Simulation summary

NaBaF3 (Pm-3m) was studied in PBEsol, where its atomic volume equals 15 Å3/atom.